Calculated properties

| compound | case | method | remark | In 3d5/2 binding energy (referenced to the vacuum level of the adsorbate-free surface, calibrated to one measured line) [eV] |
|---|---|---|---|---|
| bare amorphous InGaZnO4 | surface In atom (bonded to 4 O, and to O of the adsorbate; 1.2 Å below the adsorbate-free surface's top heavy atom) beside reacted hexafluoroacetylacetone (enol) (split into C5HF6O2 (on In and Zn) and H (on O)), coverage 0.86 per nm² | HSE06 ΔSCF on r2SCAN+rVV10 geometries | its lab check passed, but had no case like this; one small patch, and a learned potential made the glass; its calibration, in a metal, may not carry over; other products may be lower | 451.08 |